{"formula": "hexagonal lanthana", "sg": "P-3m1", "case": "La-site Hf adjacent to a vacant O site, charge -3, spin 1, on the O site with 4 La at a mean 2.39 Å, about Cs symmetry, nucleus: La with 7 O at 2.36 to 2.79 Å, 3.69 Å from the atom with the most spin", "xc": "r2SCAN on HSE06 geometries", "remark": "hardly checked against measurements for such a metal; the ground state is unsure; the orbital term is left out, and may be large; the isotropic part lacks core polarization", "isotropic part of the ¹³⁹La hyperfine tensor [MHz]": 83.0, "axial component T of the ¹³⁹La A-tensor (A∥ = a_iso + 2T) [MHz]": 9.11}